First-principles data

NaCuBr2 (R-3m) by DFT-PBEsol (remark: doubtful) => hole mass (harmonic mean over directions) 1.405 m_e
BeCdZnTe3 (P3m1) by RPBE+D3 => hole mass (harmonic mean over directions) 0.274 m_e
o-HfO2 (Pca2_1), uniaxial [010] strain of +0.8% by rev-vdW-DF2 => hole mass (harmonic mean over directions) 1.768 m_e, energy relative to the unstrained cell 0.737 meV/atom, uniaxial stress, positive in tension 2.722 GPa
SnGeSi2O8 (Pmmm) by DFT-PBE => hole mass (harmonic mean over directions) 1.484 m_e